We ran PBEsol on a beta-Sn(110) slab (8.4-Å-thick slab) (remark: doubtful) and found that its N(E) within ~0.2 eV of E_F is 0.630 states/eV per atom. When ordered Na0.75Li1.25Se in P-43m, No. 215 is calculated with PBE+D3, the atomic volume is 20.7 Å³/atom. We ran LDA on the (010) surface of W5Mo in Cmmm (6.8 Å film) (remark: doubtful: it includes the strain energy of another functional's geometry) and found that its surface energy per unit area is 3.85 J m⁻². Experimentally, As (R-3m) has a work function of 3.75 eV (photoelectric). We ran PBE+D3(BJ) on a sheet of As in Cmce (5 layers) and found that its E_vac − E_F is 4.16 eV. We ran PBE+D2 on RhCo in R-3m and found that its N(E) within ~0.2 eV of E_F is 1.400 states/eV per atom, its average electron speed at the Fermi level is 3.640 10⁵ m/s, its spin polarization P close to the Fermi level is -27.48 % and its maximum atom-resolved spin moment is 1.900 μ_B. We ran r²SCAN+rVV10 on the (110) surface of TiTaRu2 in P4/mmm (4.3 Å film) and found that its N(E) within ~0.2 eV of E_F is 0.767 states/eV per atom. When neutral antisite Te on the S sublattice (Te_S) (site 1 of 2) in Pb4S2SeTe in P2/m, No. 10 (32-site supercell) is calculated with PBE, the calculated largest gap near E_F is 0.235 eV and the calculated HOMO-LUMO gap is 0.235 eV. We ran HSE06@PBE on a Ga3P2As(11-20) slab in P3m1, No. 156 (7.9-Å-thick slab) and found that its calculated lowest direct bandgap is 2.278 eV.